Computed values

compound & symmetry & system & method & remark & isotropic ¹³C hyperfine coupling a [MHz] & axial ¹³C hyperfine coupling b (A∥ = a + 2b) [MHz] & net spin on the atom (in its Voronoi cell) [electrons] \\
\hline
3C-SiC & No. 216 & nearest-neighbor V$_{C}$–Al$_{Si}$ pair, 3C polytype, charge 0, spin 1/2, about Cs symmetry, nucleus: C with 4 Si at 1.87 to 1.89 Å, 1.87 Å from the atom with the most spin, mean of 2 alike & PBEsol on HSE06 geometries & another electronic state than HSE06's & 0.55 & 0.52 & 0.006 \\
cubic C & No. 227 & point defect S$_{C}$, charge -1, spin 1/2, about C2v symmetry, nucleus: C with 4 C at 1.53 to 1.56 Å, 3.07 Å from the atom with the most spin, mean of 4 alike & PBEsol on HSE06 geometries & probably depends on the cell's size & 25.8 & 0.69 & 0.008 \\